Computed values

According to r2SCAN molecular dynamics, one impact of a neutral 25 eV Ar atom on hydroxylated (0001) surface of α-Al₂O₃, with 15.3 nm⁻² bridging OH (θ = 0°, impact point 0.1 Å from the uppermost Al atom, impact parameters 1.63 Å and 1.67 Å to two H atoms at +0.8 Å and +0.8 Å relative to the top, Ts = 0 K) (remark: not checked against measurements; one trajectory, not a mean) has an Ar reflection angle (from the surface normal) of 7 deg and a θ_scat of reflected Ar (measured from the incident direction) of 173 deg.